| Compound | Symmetry | Functional | Result |
|---|---|---|---|
| VMo5Al2 | P-4m2 | r²SCAN | modulus of the aluminum nuclear quadrupole coupling e²Qq/h 1.01 MHz; highest zero-field quadrupole resonance frequency of the Al nuclei 0.276 MHz |
| Nb4Ni2C | Fd-3m, cubic | r²SCAN | mean atomic volume 14.2 Å³ per atom |
| SrNiUS4 | P21/m | r²SCAN | electronic density of states N(EF) with SO coupling 0.54 per eV per atom |
| AuGaSb | P-1, triclinic | HSE | computed band gap with SOC 0.00 eV |
| SrNp2S5 | P21/c, monoclinic | r²SCAN | valence band edge splitting ΔEv between spin channels 0.25 eV; conduction band edge splitting ΔEc between spin channels 1.09 eV |
| InSn | Cmmm, orthorhombic | r²SCAN | average atomic basin volume of indium from Bader analysis 25.4 Å3; average atomic basin volume of tin from Bader analysis 28.5 Å3 |
| RbZnPuF6 | Imma, orthorhombic | r2SCAN+U | per-atom electron population of the occupied Pu(5f) states 5.2; occupied Pu 5f band center relative to the valence band maximum -0.46 eV; per-atom electron population of the occupied F(2p) states 5.6; occupied F 2p band center relative to the valence band maximum -4.96 eV |
| C4H7CuNO5 | P21/c | r2SCAN+rVV10 | m*h,b 2.6 m0; m*h (11° off [101]) 30 m0 |
| La2Mg3Zn2 | C2/m, monoclinic | r²SCAN | mean atomic volume 25.4 Å³ per atom |
| Y2CoIr3Ge4 | P-4m2 | r²SCAN | computed E_gap 0.00 eV |
| LiNpCl6 | C2/m, monoclinic | r2SCAN+rVV10 | energy above the convex hull 22 meV per atom; cohesive energy 3.71 eV atom⁻¹; ρ 3.68 g/cc; formation enthalpy with spin-orbit coupling -1.927 eV atom⁻¹ |
| Sr2PtIrN2 | Pmmm, orthorhombic | r²SCAN | minimum iridium–nitrogen bond distance d_min 1.88 Å; minimum platinum–nitrogen bond distance d_min 1.91 Å; minimum strontium–nitrogen bond distance d_min 2.72 Å |
| K3Tl4InI8 | R-3m, rhombohedral | r2SCAN+rVV10 | computed E_gap 2.21 eV |
| Ba3Ca2Mg7 | R-3m | r²SCAN | real part of the dielectric constant at a wavelength of 633 nm -7.0; imaginary part of the relative permittivity at 633 nm 9.2 |
| Sr2NiZn | R3m, rhombohedral | r2SCAN+rVV10 | bulk elastic modulus 26 GPa |
| Pd6PtAu5 | Cmmm, orthorhombic | r²SCAN | minimum palladium–platinum bond distance d_min 2.79 Å; minimum palladium–gold bond distance d_min 2.80 Å |